Computed values

Task: estimate the r2SCAN with HSE06 band edges + a polaron self-interaction correction result for Mg_Ti in macedonite (lead titanate) (remark: such peaks were too low in GaN).
Answer: Eem (radiative e⁻ capture, initial charge -1) 1.95 eV

Task: estimate the r2SCAN with HSE06 band edges result for As_i in monoclinic hafnium oxide (remark: a lower state may be missing; such peaks were too low in GaN).
Answer: emission peak energy for radiative hole capture in charge state -3 2.98 eV